Simulation summary

With RPBE ΔSCF on r2SCAN+rVV10 geometries, we obtain for a C atom (bonded to H, 2 C and Pt, and to Al of the surface) of intact adsorbed Pt(MeCp)Me3 on clean (110) surface of RuAl (surface coverage 1.00 nm⁻²) (remark: not checked against measurements; partly dissociated, with a bond stretched by over 18%; at best metastable, as a reacted form is lower) a core-level C 1s binding-energy shift (relative to C bonded to H, 2 C and Pt in gaseous Pt(MeCp)Me3, 1.42, 1.43 and 2.33 Å from its heavy neighbours, after adding the adsorbate-free surface's work function) of -1.64 eV.
With r2SCAN, we obtain for an O atom (neighbours Zn at 2.01 Å (which has 4 O), Zn at 2.04 Å (5 O), In at 2.16 Å (6 O), In at 2.17 Å (5 O)) in amorphous In-Zn oxide (In:Zn = 1:2) (defect-free, quenched sample 6) (remark: not checked against measurements; a learned potential made the glass) an O 1s BE shift (initial state only) vs. mean O BE of the defect-free film of -0.23 eV.
Calculations on the aqueous cleavage of the Ge-O bond of GeH2(SiH3)-OH (a cluster model of SiGe) by water (3 further explicit waters, in pure water, associative path) with PBE0-D3(BJ)/SMD//B3LYP-D4 (remark: this method missed its lab check) yield a free energy of activation ΔG_act (25 °C, max. rise from reactants or any prior minimum) of 98.5 kJ mol⁻¹ and a log10 of the per-bond transition state theory rate in s⁻¹ at 25 °C in pure H2O of -4.5.
Calculations on the reaction Al(NH2)* + F* + NH3(g) → Al(NH2)2* + HF(g) at the added Al atom (originally bonded to 5 F) on α-AlF3(01-12) with one added AlF3 unit (1.92 nm² cell) with HSE06-D3(BJ)//r2SCAN+rVV10 (remark: not checked against measurements) yield a reaction energy of ligand uptake of 0.33 eV.
With G0W0@ωB97X-D3(BJ)//ωB97X-D3(BJ), we obtain for gaseous BaCl2 (name: barium dichloride) a BE of occupied level 1 (levels counted from the highest, degeneracies grouped) of 10.3 eV.
Calculations on the homogeneous gas reaction RhCl3 + SiHCl → Rh(SiHCl2)Cl2 (bond insertion) with transition-state theory with Eckart tunneling on r2SCAN-D4//ωB97X-D3(BJ) (remark: the same calculation in ωB97M-V missed its lab check on rates; in ωB97M-V at 300 °C it's limited by collisions, so only an upper bound; a ground state's spin is unsure; overstated, as the saddle lies below the reactants; may be far slower at low pressure) yield a log10 k_HPL at 100 °C (k in cm³/molecule/s) of -9.5, a log10 k_HPL at 200 °C (k in cm³/molecule/s) of -9.5, a log10 k_HPL at 300 °C (k in cm³/molecule/s) of -9.4 and a log10 k_HPL at 400 °C (k in cm³/molecule/s) of -9.4.
With DD-r2SCAN, we obtain for Zn on Ga's site in β-Ga2O3 (space group C2/m) (on the Ga site with 4 O neighbours at a mean 1.84 Å, net spin 2 μB at charge +1 and 1 μB at charge 0, in a metastable form at charge 0) (remark: such values missed their lab check) a luminescence band width at 0 K for capture of an electron by the defect with charge +1 of 0.61 eV.
With PBEsol on HSE06 geometries, we obtain for Ga on As's site next to Si on As's site in zinc-blende GaAs (space group F-43m) (charge +1, spin 1, about Cs symmetry, nucleus: As with 4 Ga at 2.43 to 2.47 Å, 4.03 Å from the atom with the most spin, mean of 2 alike) (remark: the ground state is unsure; a mean over unlike nuclei or directions; not a gapped ground state in this method) a ⁷⁵As NQCC of 15.3 MHz and a N↑ − N↓ in the atom's Voronoi cell of 0.050 electrons.